crystal, system, functional, remark, result
magnesium interstitial in amorphous MgAl₂O₄, "charge q = +2, average of all cells", PBEsol on r²SCAN geometries, not checked against measurements; a learned potential made the glass, migration barrier over 10 Å from the lowest-energy site 1.80 eV
amorphous Si₃N₄ with surface densities of 4.3 NH₂ and 4.3 NH per nm², "reaction C3H7Cl2Si* + H2 → C3H8Cl2Si + H* at a full inhibitor layer of trichloro(propyl)silane (bound by Si(nPr)Cl3 + H* → SiC3H7Cl2* + HCl; 2.6 per nm²), surface cell area 1.16 nm²", HSE06-D3(BJ)//r²SCAN+rVV10, r2SCAN+rVV10 missed its lab check on layers' densities and losses; a higher saddle may lie on the way; its edge-sharing tetrahedra may be unusually reactive; one patch of a glass that a learned potential made; the slab has a lower form, transition-state energy relative to the adsorbed state 2.02 eV; E_TS relative to the separated reactants 1.95 eV
elementary step TiBr₄* + * → TiBr₃* + Br* on Al₃Ti(110) with Al termination, -, r²SCAN+rVV10//rev-vdW-DF2, the same calculation in rev-vdW-DF2 missed its lab check; may include the slab's own magnetism; no saddle was found on the path, "maximum energy along the proposed reaction path, relative to the gas-phase reactant -2.23 eV"
a-HfO₂ (6.7 OH/nm²), "tetrakis(tert-butoxo)hafnium adsorbed on a full inhibitor layer of bis(dimethylamino)dimethylsilane (bound by SiMe2(NMe2)2 + H* → SiC4H12N* + C2H7N; 1.7 per nm²), less one molecule per cell,, surface cell area 1.19 nm²", transition-state theory on optB88-vdW//r²SCAN+rVV10, not checked against measurements; crowded by its periodic images; one patch of a glass that a learned potential made; with estimated vibrations, molecular desorption activation energy from the local Arrhenius slope at 250 °C 1.73 eV; log10 of the rate coefficient for molecular desorption in s⁻¹ at 150 °C 0.3; log10 of the rate coefficient for molecular desorption in s⁻¹ at 250 °C 4.2; log10 of the rate coefficient for molecular desorption in s⁻¹ at 350 °C 6.9
pristine (100) surface of TiN, "reaction MoCl5 → MoCl4* + Cl* at a full inhibitor layer of pivalic acid (bound by tBuCOOH → C5H9O2* + ½ H2; 3.9 per nm²), less one molecule per cell,, surface cell area 1.78 nm²", rev-vdW-DF2//r²SCAN+rVV10, "not checked against measurements; the adsorbed precursor is ionized, so this holds only at about one per cell", transition-state energy relative to the adsorbed state 0.70 eV
"unpassivated, adsorbate-free Si(001) surface, 2×1", "reaction SiH3CH3(g) → SiH2CH3* + H* (dissociative adsorption) at the two atoms of one dimer (bare Si and bare Si), 2.36 nm² supercell", r²SCAN+rVV10, -, "zero-point energy correction to the activation energy from the adsorbed state -0.02 eV; zero-point vibrational contribution to the energy of the activated complex, relative to the separated reactants 0.00 eV; ZPE contribution to the adsorption energy of the precursor state before reaction 0.03 eV; ΔZPE of reaction (separated reactants → product) 0.04 eV"
a-TiO₂ (4.1 OH/nm²), "MoCl5 adsorbed on a full inhibitor layer of acetic acid (bound by AcOH + OH* → C2H3O2* + H2O; 4.1 per nm²), surface cell area 1.46 nm²", transition-state theory on HSE06-D3(BJ)//r²SCAN+rVV10, not checked against measurements; one patch of a glass that a learned potential made; with estimated vibrations, molecular desorption activation energy from the local Arrhenius slope at 400 °C 1.01 eV; log10 of the rate coefficient for molecular desorption in s⁻¹ at 250 °C 8.6; log10 of the rate coefficient for molecular desorption in s⁻¹ at 400 °C 10.8; log10 of the rate coefficient for molecular desorption in s⁻¹ at 550 °C 12.1
subsurface interstitial H under the Ru/Si-terminated CsCl-type RuSi(110) surface, "1.4 × 10¹⁴ H atoms/cm², most stable position down to a depth of 2.15 Å", rev-vdW-DF2, this method missed its lab check on pure metals, H solution energy relative to half a gas-phase H₂ molecule (negative if exothermic) 0.86 eV; energy relative to the H adatom 1.10 eV